First-principles data

CH3C(C)CH* → CH3CC* + CH* on Si-terminated TaSi2(10-12) by rev-vdW-DF2 (remark: this method missed its lab check) → barrier height from the adsorbed reactant to the transition state 1.61 eV